Computed values

Calculations on CaCo₂Si₂N (I4/mmm, no. 139) with r2SCAN meta-GGA yield a lowest optical phonon at the zone centre (negative if imaginary) of 152.9 cm⁻¹. With DFT (PBEsol), we obtain for AlNbO4 (F-43m) a lowest optical phonon at the zone centre (negative if imaginary) of 49.62 cm⁻¹, a mean electronic relative permittivity of 2.314, a long-wavelength refractive index (mean over directions) of 1.521 and a birefringence (extraordinary less ordinary index) of 0.000. Calculations on SrMn₂C₂ (I4/mmm, no. 139) with DFT (PBEsol) (remark: doubtful: it relaxed to a cell whose proportions differ from the given one's by over 8%) yield a lowest optical phonon at the zone centre (negative if imaginary) of 98.04 cm⁻¹. Calculations on TiRh₄Zn₂Ga (P4/mmm, no. 123) with DFT (PBEsol) yield a lowest optical phonon at the zone centre (negative if imaginary) of 116.0 cm⁻¹, a resistivity from phonons at 300 K (in the basal plane) of 8.424 μΩ cm, a resistivity from phonons at 300 K (along c) of 6.992 μΩ cm, an electron-phonon coupling constant λ of 0.093 and an electrons' mean free path at 300 K of 30.38 nm. Calculations on In4NAs2P (R3m) with r2SCAN meta-GGA yield a lowest optical phonon at the zone centre (negative if imaginary) of 35.17 cm⁻¹. With PBEsol+D3(BJ), we obtain for RbKCaH₄ (I4mm, no. 107) a lowest optical phonon at the zone centre (negative if imaginary) of 73.12 cm⁻¹, a mean electronic relative permittivity of 3.127, a long-wavelength refractive index (mean over directions) of 1.768 and a birefringence (extraordinary less ordinary index) of -0.012. Calculations on ordered Ta₀.₅Nb₀.₅ (Cmme, no. 67) with HSE06 hybrid DFT yield a lowest optical phonon at the zone centre (negative if imaginary) of 62.54 cm⁻¹. With DFT (PBEsol), we obtain for ordered Sr₀.₂₅Ca₀.₇₅S (P4/mmm, no. 123) (+1.5% axial strain along [110] at fixed cross-section) a lowest optical phonon at the zone centre (negative if imaginary) of 72.03 cm⁻¹, a mean electronic relative permittivity of 5.076 and a long-wavelength refractive index (mean over directions) of 2.253.